Calculated properties

compound, space group, case, method, result, observed
Y4Mg3Rh2, #10, -, r2SCAN, volumetric mass density 4.70 g/cc; energy relative to the most stable decomposition products 21 meV atom⁻¹; cohesive energy Ec 4.07 eV atom⁻¹; total DOS at the Fermi energy 0.75 per eV per atom, -
SrPb2O3, #62, -, r2SCAN, volumetric mass density 7.24 g/cc; energy relative to the most stable decomposition products 52 meV atom⁻¹; cohesive energy Ec 4.41 eV atom⁻¹, -
HgO, I4/mmm, -, HSE06, volumetric mass density 12.62 g/cc; energy relative to the most stable decomposition products 225 meV atom⁻¹, HgO (Pnma): density 11.14 g/cm³ (298 K)
LiNb8O14, #55, -, r2SCAN, volumetric mass density 5.78 g/cc; energy relative to the most stable decomposition products 55 meV atom⁻¹; cohesive energy Ec 6.65 eV atom⁻¹; total DOS at the Fermi energy 0.17 per eV per atom, -
Cu8HfSn3S12, #1, -, B3LYP, volumetric mass density 4.59 g/cc; energy relative to the most stable decomposition products 20 meV atom⁻¹, -
Na3MoO4, #13, -, r2SCAN+U, volumetric mass density 4.02 g/cc; energy relative to the most stable decomposition products 20 meV atom⁻¹, -
TaFeSi, #62, treated as non-magnetic, r2SCAN, volumetric mass density 11.14 g/cc; cohesive energy Ec 6.24 eV atom⁻¹; total DOS at the Fermi energy 0.712 per eV per atom, -
Hf4CoBi2, #140, -, r2SCAN, volumetric mass density 12.64 g/cc; energy relative to the most stable decomposition products -34 meV atom⁻¹; cohesive energy Ec 5.29 eV atom⁻¹; total DOS at the Fermi energy 0.42 per eV per atom, -
LaPdHg, #189, -, r2SCAN, volumetric mass density 10.38 g/cc; energy relative to the most stable decomposition products -20 meV atom⁻¹; cohesive energy Ec 3.62 eV atom⁻¹; total DOS at the Fermi energy 0.70 per eV per atom, -
RbPt5Ge2, Immm, -, r2SCAN, volumetric mass density 13.72 g/cc; cohesive energy Ec 4.97 eV atom⁻¹; total DOS at the Fermi energy 0.35 per eV per atom, -
LaNi5Zn7, #44, -, r2SCAN, volumetric mass density 8.19 g/cc; energy relative to the most stable decomposition products 43 meV atom⁻¹; cohesive energy Ec 3.15 eV atom⁻¹; total DOS at the Fermi energy 0.40 per eV per atom, -
Ni27Si36N, #8, treated as non-magnetic, r2SCAN, volumetric mass density 5.36 g/cc; cohesive energy Ec 5.03 eV atom⁻¹; total DOS at the Fermi energy 0.271 per eV per atom, -
KSrTa2O6, P4/mmm, -, PBEsol, volumetric mass density 7.58 g/cc; energy relative to the most stable decomposition products -2 meV atom⁻¹; total DOS at the Fermi energy 0.17 per eV per atom, -
Ag16Mg7SnO32, #82, -, r2SCAN, volumetric mass density 6.52 g/cc; energy relative to the most stable decomposition products 102 meV atom⁻¹; cohesive energy Ec 3.54 eV atom⁻¹; total DOS at the Fermi energy 0.23 per eV per atom, -
Al3TiN4, #221, -, r2SCAN, volumetric mass density 4.42 g/cc; energy relative to the most stable decomposition products 293 meV atom⁻¹; cohesive energy Ec 5.74 eV atom⁻¹; total DOS at the Fermi energy 0.17 per eV per atom, -
Mg3MnTe4, #115, -, r2SCAN+rVV10, volumetric mass density 4.04 g/cc; energy relative to the most stable decomposition products 10 meV atom⁻¹; cohesive energy Ec 3.27 eV atom⁻¹, -
KNF5, #2, -, r2SCAN, volumetric mass density 2.03 g/cc; energy relative to the most stable decomposition products 22 meV atom⁻¹; cohesive energy Ec 2.59 eV atom⁻¹, -
BiRu2O7, I212121, -, r2SCAN, volumetric mass density 6.58 g/cc; energy relative to the most stable decomposition products 94 meV atom⁻¹; cohesive energy Ec 4.46 eV atom⁻¹; total DOS at the Fermi energy 0.17 per eV per atom, -
La2Ni4GaGe3, #115, -, r2SCAN, volumetric mass density 7.77 g/cc; energy relative to the most stable decomposition products -17 meV atom⁻¹; cohesive energy Ec 4.77 eV atom⁻¹; total DOS at the Fermi energy 0.70 per eV per atom, -
TaPt2Be, #123, -, r2SCAN, volumetric mass density 17.59 g/cc; energy relative to the most stable decomposition products -6 meV atom⁻¹; cohesive energy Ec 6.54 eV atom⁻¹; total DOS at the Fermi energy 0.38 per eV per atom, -
TiNbMo, #42, -, r2SCAN+rVV10, volumetric mass density 7.90 g/cc; energy relative to the most stable decomposition products 71 meV atom⁻¹; cohesive energy Ec 5.92 eV atom⁻¹; total DOS at the Fermi energy 1.17 per eV per atom, -
CdGaSbS, #160, -, r2SCAN, volumetric mass density 5.13 g/cc; energy relative to the most stable decomposition products 14 meV atom⁻¹; cohesive energy Ec 2.85 eV atom⁻¹, -
Na2MgSnTe4, #23, -, r2SCAN+rVV10, volumetric mass density 4.73 g/cc; cohesive energy Ec 2.96 eV atom⁻¹, -
La2Ir3Pb5, #72, -, r2SCAN, volumetric mass density 12.70 g/cc; energy relative to the most stable decomposition products 150 meV atom⁻¹; cohesive energy Ec 4.64 eV atom⁻¹; total DOS at the Fermi energy 0.51 per eV per atom, -
rutile TiO2, -, -, r2SCAN+U, volumetric mass density 4.23 g/cc; energy relative to the most stable decomposition products 8 meV atom⁻¹, "density 4.25 g/cm³ (rutile, from X-ray cell)"
Sr8Ca18MgO27, #166, -, r2SCAN, volumetric mass density 3.95 g/cc; energy relative to the most stable decomposition products 44 meV atom⁻¹; cohesive energy Ec 5.51 eV atom⁻¹, -
Zr3Pd4, #148, -, r2SCAN+rVV10, volumetric mass density 9.29 g/cc; energy relative to the most stable decomposition products 18 meV atom⁻¹; cohesive energy Ec 5.82 eV atom⁻¹; total DOS at the Fermi energy 0.55 per eV per atom, -
Y6CrGe2S14, #1, -, r2SCAN+rVV10, volumetric mass density 4.09 g/cc; energy relative to the most stable decomposition products 5 meV atom⁻¹; cohesive energy Ec 5.30 eV atom⁻¹, -
Sc2O3, R-3c, -, r2SCAN, volumetric mass density 3.92 g/cc; energy relative to the most stable decomposition products 37 meV atom⁻¹; cohesive energy Ec 7.14 eV atom⁻¹, "Sc2O3 (Ia-3): cohesive energy 7.07 eV per atom (heats of formation); Sc2O3 (body-centred cubic, Ia-3): density 3.864 g/cm³"
Ag2GeTeSe2, #44, -, r2SCAN+rVV10, volumetric mass density 5.86 g/cc; energy relative to the most stable decomposition products 38 meV atom⁻¹; cohesive energy Ec 3.20 eV atom⁻¹; total DOS at the Fermi energy 0.01 per eV per atom, -
Mo2Ir2PtB5, Imm2, -, r2SCAN, volumetric mass density 12.77 g/cc; energy relative to the most stable decomposition products 17 meV atom⁻¹; cohesive energy Ec 6.59 eV atom⁻¹; total DOS at the Fermi energy 0.41 per eV per atom, -
L12 HfAl3, #221, -, r2SCAN, volumetric mass density 6.44 g/cc; energy relative to the most stable decomposition products 30 meV atom⁻¹; cohesive energy Ec 4.72 eV atom⁻¹; total DOS at the Fermi energy 0.41 per eV per atom, HfAl3 (I4/mmm): density 6.31 g/cm³ (X-ray)